DFT (PBE) gives tetragonal ordered Mn3In0.5Ga0.5C (P4/mmm) a N(E) within ~0.2 eV of EF of 0.734 states/eV per atom, an electron spin polarization in an energy window around EF of -43.75 % and a largest on-site spin moment of 2.544 μ_B.
MACE-MPA-0 (machine-learned potential) predicts that orthorhombic ordered In0.8Ga0.2P0.8As0.2 (Imm2) has a bulk modulus of 66 GPa.
HSE06@PBE gives cubic Hf1 Pt1 Si1 (F-43m) (+1% uniaxial deformation along [001]) a calculated band gap of 1.45 eV.
DFT (PBEsol) predicts that orthorhombic Ge1 Hf2 O6 (C222) (biaxial ε∥ = +1%, (100) plane) has a mean atomic volume of 21.9 Å^3/atom.
DFT (PBE) gives orthorhombic O6 Si2 Ti1 (C222) (in the unit cell of SnSi2O6) an effective mass of electrons of 3.08 m_0.
DFT (LDA) predicts that monoclinic Ga1 Ge1 O6 Si1 (P2) (biaxial ε∥ = +0.75%, (010) plane) has a cell parameter a of 5.279 Å, a lattice parameter b of 5.861 Å, a lattice constant c of 5.326 Å, a density ρ of 3.050 g/cm^3, a mean nearest-neighbor separation of 1.665 Å and a min. Si–1NN distance of 1.603 Å.
GW (G0W0 from PBE) gives cubic yttrium(III) fluoride (Fm-3m) a calculated band gap of 8.92 eV.
DFT (PBE) gives monoclinic Al1 Cd3 Ga1 O8 Sn1 (Cm) (biaxial ε∥ = +1%, (010) plane) a cell parameter a of 18.52 Å, a lattice parameter b of 3.335 Å, a lattice constant c of 6.024 Å, a density ρ of 6.123 g/cm^3, a mean nearest-neighbor separation of 2.033 Å and a min. Al–1NN distance of 1.903 Å.
DFT (PBE) gives rhombohedral Cd1 In2 O6 Zn2 (R3m) (remark: doubtful: it includes the strain energy of another functional's geometry) an E_form of -1.38 eV per atom.
DFT (PBEsol) gives cubic Na1 Sn3 (Pm-3m) (in the unit cell of NaPb3) a mean nearest-neighbor separation of 3.430 Å and an average of the 12 shortest interatomic distances from the Sn site of 3.430 Å.
DFT (PBEsol) predicts that vanadium aluminium carbide MAX phase (P63/mmc) has a mean atomic volume of 11.8 Å^3/atom.
MACE-MPA-0 (machine-learned potential) predicts that tetragonal Hf1 Mo1 S5 (I4mm) (at 1 gigapascals) has a mean atomic volume of 35.0 Å^3/atom.
DFT (PBE) predicts that YNi4Ga4Al4 (I4/mmm) has an E_form of -0.51 eV per atom.
WC gives monoclinic Co2 Pd1 Pt1 (C2/m) a net magnetization of 1.09 μ_B/atom.
AM05 predicts that monoclinic S6 Si1 Zn4 (Cc) has an E_form of -0.66 eV per atom.
DFT (LDA) gives trigonal Ge1 Si2 (P-3m1) (biaxial ε∥ = +1%, (0001) plane) a calculated Eg^dir of 1.100 eV.
DFT (r2SCAN) gives monoclinic S1 Sb1 Sc1 Te2 (Pm) (remark: doubtful: it includes the strain energy of another functional's geometry) an E_form of -0.88 eV per atom.
DFT (LDA) gives GeBi2Sb2Te7 (P3m1) (remark: doubtful: the gap is so narrow that the bands may be inverted) an effective mass of electrons of 0.10 m_0.
optB88-vdW predicts that monoclinic ordered ReS1.25Se0.75 (Pm) (biaxial ε∥ = -3%, (001) plane) has a N(E) within ~0.4 eV of EF of 0.268 states/eV per atom.
WC predicts that a two-dimensional (2D) nanosheet of Ta1 Te4 W1 (both in-plane lattice constants changed by +1.5%) has a calculated band gap of 0.00 eV.
vdW-DF-C09 predicts that a sheet of HfSnS2Se2 has a WF of 6.15 eV.
PET-MAD-S 1.6 (machine-learned potential) gives AlB6N4P3 (Cm) (remark: doubtful: it relaxed to a cell whose proportions differ from the given one's by over 8%; without LO-TO splitting) a highest Γ-point phonon frequency of 1144 cm-1.
DFT (PBEsol) gives monoclinic Ag3 In4 Sn1 (Pm) (+1% uniaxial deformation along [001]) a maximum distance from In to its first-shell neighbors of 3.779 Å and a ⟨ε⊥⟩ of -0.295 %.
rigid-ion Morse (force field) gives trigonal Mg1 O3 Zn2 (P3m1) (biaxial ε∥ = -3%, (10-10) plane) an E(ε) − E(0) of 8.837 meV per atom and a mean in-plane stress σ∥ (positive = tensile) of -3.867 GPa.
SevenNet-l3i5 (machine-learned potential) gives Zn3SeTe2 (Cmc21) (+4.5% biaxial strain in the (001) plane) an E(ε) − E(0) of 29.97 meV per atom and a mean in-plane stress σ∥ (positive = tensile) of 3.567 GPa.
DFT (PBE) predicts that alpha-nickel sulphide ((0001) biaxial strain, ε∥ = +2%, ε⊥ = 0) has a N(E) within ~0.2 eV of EF of 0.665 states/eV per atom and a mean Fermi velocity ⟨vF⟩ of 3.540 10⁵ m/s.
revPBE predicts that D03 Fe3Ga (Fm-3m) (spins ferromagnetic) has a N(E) within ~0.4 eV of EF of 0.941 states/eV per atom, an electron spin polarization in an energy window around EF of -45.51 % and a largest on-site spin moment of 2.450 μ_B. When Fe3Ga (Fm-3m) is measured, the ordered moment is 2.18 μB (for Fe, 298 K, site D).
PET-OMat-S (machine-learned potential) gives cubic Co3 Mn1 (Pm-3m) a mean atomic volume of 10.3 Å^3/atom.
DFT (PBE) gives rhombohedral lithium scandium tetrafluoride (R-3m) a bulk modulus of 64 GPa.
PET-OMat-S (machine-learned potential) gives hexagonal Ga3 In2 Zr3 (P-6m2) a bulk modulus of 72 GPa.
DFT (PBEsol) predicts that hexagonal Ba1 Tl2 (P63/mmc) (biaxial ε∥ = +0.5%, (0001) plane) (remark: doubtful) has a N(E) within ~0.2 eV of EF of 0.182 states/eV per atom.
DFT (PBE) predicts that trigonal Al2 Nb1 Ru3 (P-3m1) has a mean atomic volume of 14.4 Å^3/atom.